Simulation summary

A neutral N vacancy (site 8 of 8) in Mg4ZrSnSi2N8 (P1) (32-atom cell) was studied in GGA-PBE, where its largest displacement of a host atom equals 0.077 angstrom.

zincblende zinc sulphide (110) (7.6 Å film) was studied in GGA-PBEsol, where its surface energy γ equals 0.53 J m-2.

An isolated sheet of CdMnBr2Cl2 was studied in GGA-PBE, where its computed band-gap energy equals 1.86 eV.

A neutral zirconium antisite on the molybdenum site in ZrMoS4 (P-6m2) (24-atom cell, from the pure elements) was studied in optB88-vdW, where its formation energy equals -1.61 eV.

Within GGA-PBE, a neutral silicon-site vacancy (site 2 of 2) in HfZrSi2O8 (I-4m2) (36-atom cell) is found to have an average outward breathing displacement of the defect's nearest neighbours of 0.075 angstrom and a largest displacement of a host atom of 0.108 angstrom.

Within GGA-PBE, HfTiSi2 (010) (Pmc21) (5.1 Å film) is found to have a workfunction of 4.12 eV.

Sr2OS (11-20) (R-3m) (4.0 Å film) was studied in GGA-PBE, where its electron affinity equals 1.94 eV.

Within LAK, Ta4Nb4C5P3 (Cm) is found to have a mean density of states in a window of roughly ±0.4 eV centred on E_F of 0.611 states/eV per atom.

Within GGA-PBE, the (100) surface of GeSi3 (Pmn21) (11.6 Å film, hydrogen-capped) (remark: doubtful: it includes the strain energy of another functional's geometry) is found to have a surface energy referenced to the bulk and molecular H2 of 0.173 J m-2.

Within GGA-PBEsol, the (001) surface of barium monosilicide (BaSi) (Cmcm) (10.2 Å film) is found to have a workfunction of 2.58 eV.

Mn2SeSO8 (Amm2) was studied in CHGNet 0.3.0 (machine-learned potential), where its transverse acoustic velocity v_T in polycrystalline form equals 2.276 km s⁻¹ and its Debye temperature from elastic constants equals 319.7 K.

Within GGA-PBE, hexagonal close-packed ruthenium metal (0001) (10.7 Å film) is found to have a surface energy γ of 2.64 J m-2.

Measurements on Al2O3 (phase not stated) find a mean surface energy of 0.905 J/m² (polycrystal). The (11-20) surface of Al2O3 (R3m) (6.0 Å film) was studied in r²SCAN, where its surface energy γ equals 1.29 J m-2.

Within GGA-PBEsol, CoPtSi2 (001) (P21) (14.1 Å film) is found to have a ⟨d_NN⟩ of 2.342 angstrom, a distance between the top and bottom atomic planes of the slab of 13.18 angstrom and a smallest interatomic separation of 2.247 angstrom.

Within PW91, a neutral tin antisite on the germanium site in SnGeSi6 (P-42m) (32-atom cell) is found to have a computed energy of the lowest unoccupied state relative to the highest occupied state of 0.131 eV.

Substitutional iron on the platinum site in BaPtSi3 (I4mm) (1 in 5) was studied in r²SCAN, where its mean density of states in a window of roughly ±0.4 eV centred on E_F equals 0.330 states/eV per atom.

V2CoNiGe2 (P-4m2) was studied in GGA-PBE, where its a equals 3.919 angstrom, its c lattice constant equals 5.558 angstrom, its ρ_calc equals 7.095 g/cc, its ⟨d_NN⟩ equals 2.378 angstrom and its Ge–neighbour distance averaged over the 4 closest atoms equals 2.402 angstrom.

Mg3ZnO4 (R-3m) was studied in LDA, where its computed minimum direct band gap equals 3.138 eV.

CsTiI3 (Pm-3m) was studied in GGA-PBEsol, where its ΔE_f equals -1.14 eV atom⁻¹.

Within r²SCAN, substitutional silver on the lead site in cubic lead(II) fluoride (1 in 8) is found to have a cell spin magnetic moment of 1 μ_B and a maximum local spin moment of 0.248 μ_B.

A sheet of Ga2SeS (P3m1) (3 layers) was studied in PBE+D3(BJ), where its cleavage energy equals 0.31 J m-2.

Fe2CoNi (Cmcm) was studied in GGA-PBEsol, where its mean density of states in a window of roughly ±0.2 eV centred on E_F equals 0.853 states/eV per atom, its spin polarisation of the electronic states near the Fermi level equals -64.67 % and its maximum local spin moment equals 2.679 μ_B.

Within PBE+D3, Mg2AsCl (R-3m) is found to have an atomic volume of 21.7 Å³/atom.

A sheet of 3R-ZrCl2 (R3m) (2 layers) was studied in HSE06@PBE, where its electron affinity equals 2.65 eV.